{"compound": "BaTiF6", "system": "(11-20)-cut slab, t ≈ 7 Å, outermost F atoms replaced with Br", "method": "r²SCAN", "ionization energy [eV]": 7.56}
{"compound": "YHBrI", "space_group": "P-3m1, trigonal", "system": "2D form, thickness of 3 layers", "method": "r²SCAN+rVV10", "remark": "doubtful", "ionization energy [eV]": 6.29}
{"compound": "Sr2ZrSnO6(010)", "space_group": "P21/c, monoclinic", "system": "t_film = 8.7 Å", "method": "r²SCAN+D3(BJ)-ATM", "ionization energy [eV]": 6.16}
{"compound": "SrTa2O6(11-20)", "space_group": "P-31m, trigonal", "system": "t_film = 10.6 Å", "method": "HSEsol+SOC", "ionization energy [eV]": 8.72}